Calculated properties

triclinic Cl2HgI in P-1 / r²SCAN + spin-orbit coupling / band gap E_g including spin-orbit coupling (r2SCAN) 0.38 eV
monoclinic KLiTe3Ti in P2_1/m / r²SCAN + spin-orbit coupling / band gap E_g including spin-orbit coupling (r2SCAN) 0.00 eV
tetragonal Br7Cs2RbSn2 in I4/mmm / r²SCAN + spin-orbit coupling / band gap E_g including spin-orbit coupling (r2SCAN) 0.86 eV
monoclinic C10H18Al2N2O12 in C2 / r²SCAN + spin-orbit coupling / band gap E_g including spin-orbit coupling (r2SCAN) 5.32 eV
trigonal Br6InMgTl in P312 / r²SCAN + spin-orbit coupling / band gap E_g including spin-orbit coupling (r2SCAN) 2.62 eV
rhombohedral CaGa2O7Sb2 in R32 / r²SCAN + spin-orbit coupling / band gap E_g including spin-orbit coupling (r2SCAN) 3.55 eV
triclinic C13H10ClNO2 in P-1 / r²SCAN + spin-orbit coupling / band gap E_g including spin-orbit coupling (r2SCAN) 2.29 eV
triclinic C13H18N2O6 in P-1 / r²SCAN + spin-orbit coupling / band gap E_g including spin-orbit coupling (r2SCAN) 3.30 eV